CoGa2 (P4/mmm)
functional: DFT-r2SCAN
formation energy from the elements: -0.22 eV atom⁻¹

LiAuH2 (R-3m), uniaxial strain ∥ [0001]: -1.5%
functional: DFT-PBEsol
cell volume per atom: 10.0 Å³ per atom

Ga2InNSb2 (Imm2)
functional: DFT-HSE06
cell volume per atom: 23.4 Å³ per atom

ordered Zn0.5Cd0.5Se (P-4m2)
functional: DFT-HSE06
remark: without LO-TO splitting
highest Γ-point phonon frequency: 219 cm⁻¹

ordered Sc0.125Ga0.375Al0.5N (P3m1)
functional: DFT-PBEsol
K0: 187 GPa

ScZn2SbO6 (R3), uniaxial strain ∥ [0001]: +1.2%
functional: DFT-HSE06
calculated energy band gap: 4.47 eV

ordered Hf0.5Zr1.5In (P-3m1)
functional: DFT-PBEsol
cell volume per atom: 21.5 Å³ per atom

LiTiPtAl (F-43m)
functional: DFT-HSE06
calculated smallest direct gap: 2.149 eV

SrZrP2O8 (P-3m1)
functional: DFT-r2SCAN
lowest ω_opt(Γ) (< 0 if imaginary): -41.02 cm⁻¹

YHfB4 (P6/mmm), 1 + 1 superlattice
functional: DFT-PBEsol
K0: 212 GPa

Ir2CdAl (P4/mmm)
functional: vdW-DF3-opt2
lowest ω_opt(Γ) (< 0 if imaginary): 92.97 cm⁻¹

rhombohedral BTO, uniaxial strain ∥ [11-20]: +1.5%
functional: DFT-r2SCAN
calculated smallest direct gap: 3.210 eV
experiment: unstrained BaTiO3 (P4mm): smallest direct gap 3.05 eV (298 K, optical absorption)

dizirconium silicide (P63/mmc)
functional: rSCAN
near-Fermi-level density of states (DOS, window half-width ≈ 0.2 eV): 0.330 states/eV per atom

Y2LuCrO (P4/mmm), at a pressure of 15 GPa
functional: PBEsol+SOC
net magnetization: 0.60 Bohr magnetons per atom

h-BN (P63/mmc), +3.6% shear strain between [11-20] and [0001]
functional: HSE12s
calculated energy band gap: 5.65 eV
experiment: unstrained BN (hexagonal, P63/mmc): band gap 5.96 eV

cubic NO2 (Im-3)
functional: r2SCAN+D3(BJ)
remark: doubtful
unit-cell parameter a: 7.696 angstrom
average nearest-neighbour interatomic distance: 1.186 angstrom
experiment: a = 7.77 Å (NO2 type (C26), cubic)